{"compound": "bcc Mo(100) with one adsorbed Al atom per cell", "system": "159 Å² surface cell", "method": "r2SCAN meta-GGA", "remark": "the bare face reconstructs in this cell", "average Mo–Al bond length between deposited atoms and the substrate [Å]": 2.70}